Computed values

A (110) slab of tetragonal Al2 Mo1 Rh3 (P4/mmm) (8.1 Å film) was studied in DFT-r2SCAN, where its E_vac − EF equals 4.70 eV.

Within DFT-r2SCAN, monoclinic Ba1 Mg1 O7 Si2 Sr1 (P2_1) is found to have a volume per atom of 14.5 Å3/atom.

Within SOGGA, a (11-20) slab of hexagonal Ag1 La1 Pb1 (P6_3mc) (7.3 Å film) is found to have a near-Fermi-level density of states (DOS, window half-width ≈ 0.2 eV) of 0.596 states/eV per atom.

Within DFT-HSE06, a (001) slab of orthorhombic Cs1 Ga1 Hg2 Se4 (I222) (4.6 Å film) is found to have a conduction band minimum below the vacuum level of 2.91 eV.